DFT results

* SrAuBi(110) slab in F-43m, 10.0 Å film: LDA ionisation energy 2.94 eV